First-principles data

AgP2S6Sb [P-1] by r2SCAN+rVV10 → root mean square displacement (RMSD) of P along the crystallographic a axis at 298 K 0.103 Å, root mean square displacement (RMSD) of P along the crystallographic b axis at 298 K 0.110 Å, u_rms of P along c at 298 K 0.106 Å, root mean square displacement (RMSD) of S along the crystallographic a axis at 298 K 0.120 Å, root mean square displacement (RMSD) of S along the crystallographic b axis at 298 K 0.129 Å, u_rms of S along c at 298 K 0.126 Å
AuNSr2 [Cmcm] by r²SCAN → root mean square displacement (RMSD) of N along the crystallographic a axis at 298 K 0.100 Å, root mean square displacement (RMSD) of N along the crystallographic b axis at 298 K 0.103 Å, u_rms of N along c at 298 K 0.103 Å
Ba2BiO6V [Cmc2_1] by r²SCAN → root mean square displacement (RMSD) of V along the crystallographic a axis at 298 K 0.104 Å, root mean square displacement (RMSD) of V along the crystallographic b axis at 298 K 0.114 Å, u_rms of V along c at 298 K 0.099 Å, root mean square displacement (RMSD) of O along the crystallographic a axis at 298 K 0.141 Å, root mean square displacement (RMSD) of O along the crystallographic b axis at 298 K 0.149 Å, u_rms of O along c at 298 K 0.129 Å
Cl6IrKMg [P-31c] by r2SCAN+rVV10 → u_rms of K along c at 298 K 0.130 Å, rms displacement of K perpendicular to c at 298 K 0.165 Å, u_rms of Mg along c at 298 K 0.163 Å, rms displacement of Mg perpendicular to c at 298 K 0.120 Å, u_rms of Ir along c at 298 K 0.142 Å, rms displacement of Ir perpendicular to c at 298 K 0.105 Å